Simulation summary

Calculations on PdLa5Se4 (I4/mmm, #139) with r2SCAN+rVV10 yield an imaginary part of the interband dielectric function at 0.5 eV of 54, an imaginary part of the interband dielectric function at 0.75 eV of 33, an imaginary part of the interband dielectric function at 1 eV of 17, an imaginary part of the interband dielectric function at 1.25 eV of 8.9, an imaginary part of the interband dielectric function at 1.5 eV of 5.1 and an imaginary part of the interband dielectric function at 2 eV of 4.5. With r²SCAN, we obtain for Zr2CBi (P63/mmc) a G of 54.1 GPa, a Young's modulus of elasticity of 142 GPa, a Poisson's coefficient ν of 0.31, a crystallographic density Dx of 8.90 g cm⁻³, a modulus of hydrostatic compression of 128 GPa and an A^U of 0.74. Calculations on ZrW2Fe9 (R-3m) with r²SCAN yield a Zr-site Vzz of 7.21 ×10²¹ V/m², a Zr-site field-gradient asymmetry parameter of 0.00, a magnitude of the Zr quadrupole coupling constant of 30.7 MHz, a highest pure quadrupole resonance frequency of zirconium of 9.20 MHz, a W-site Vzz of 10.6 ×10²¹ V/m² and a W-site field-gradient asymmetry parameter of 0.00. Calculations on RuMg2Sc (Immm, #71) with r²SCAN yield a R(450 nm) of 57 %, a R(550 nm) of 55 %, a R(633 nm) of 56 % and a R(650 nm) of 56 %. Calculations on Mg3Nb2O8 (Cmce) with r²SCAN yield an electron DOS effective mass of 4.9 m₀, a CB effective density of states at room temperature of 2.7e+20 cm^-3, a splitting between the lowest and second-lowest conduction bands of 0.03 eV, a hole effective mass mh* of 5.2 m₀, a valence band DOS mass of 7.7 m₀ and a VB effective density of states at room temperature of 5.4e+20 cm^-3. Calculations on CdBa2As2 (Cmc2_1, #36) with r2SCAN+rVV10 shifted to the HSE06 gap yield a RI at 589 nm (along a) of 3.89, an index of refraction for b-polarized light (589 nm) of 3.62 and a refractive index n in the crystallographic c direction at λ = 589 nm of 3.66. Calculations on UNa2Se4 (Cmmm, #65) with HSE yield a computed E_gap of 1.20 eV. Calculations on ScTi2V (P4/mmm) with r²SCAN yield a volume-normalised absorption cross-section of a small spherical particle in water over 400–700 nm of 12 μm²/μm³ and a volume-normalised absorption cross-section of a small spherical particle in water over 700–1350 nm of 5.1 μm²/μm³. With r²SCAN, we obtain for CaIrIn3 (Pnma) a Fermi-level density of states g(EF) in the presence of SOC of 0.50 per eV per atom. With r²SCAN, we obtain for FeCr4 (C2/m, #12) a volume of 12.4 Å^3/atom. With r²SCAN, we obtain for Al2Ni3La3 (Pnma, #62) a resistivity–mean free path product along the worst axis of 32.8 ×10⁻¹⁶ Ω m². With r2SCAN+rVV10, we obtain for TiMo2Te6 (C2/m) an ε′(633 nm) of 11 and an optical dielectric constant (imaginary part, 633 nm) of 9.8. With r2SCAN+rVV10, we obtain for Ce2CaTe4 (I-42d, #122) a computed E_gap of 0.98 eV. Calculations on Ge5Si11 (Cm) with r2SCAN shifted to the HSE06 gap yield an index of refraction for b-polarized light (589 nm) of 3.97, a refractive index n for 589 nm light polarised normal to (001) of 3.97 and a RI at 589 nm (along a) of 4.00. With r2SCAN+rVV10, we obtain for Cs2CaAg2(SCN)6·2H2O (P2_1/c, #14) a Cs 5p orbital occupancy per atom of 6.0, a mean energy of the filled cesium 5p states measured from the valence band edge of -7.52 eV, an Ag 4d orbital occupancy per atom of 9.9, a mean energy of the filled silver 4d states measured from the valence band edge of -2.57 eV, a C 2p orbital occupancy per atom of 2.1 and a mean energy of the filled carbon 2p states measured from the valence band edge of -4.46 eV. Calculations on Rb2KVH6 (Fm-3m) with r²SCAN yield an electron band mass of 35.00 m₀.